First-principles data

When a free-standing (100) film of 6 cation layers cut from polar orthorhombic (Pca21) HfO2 (polar axis c, 1×2 cell, bare, doped with 2 La for Hf and 1 O vacancy per 51 Å² cell, dopants in the outermost cation layer) is calculated with r2SCAN+rVV10 (remark: this method missed its lab check; the doped film is only metastable; the doped film is only metastable with the dopants in the middle), the segregation energy E_seg relative to the centre of the film (negative if favourable) is -1.545 eV per La.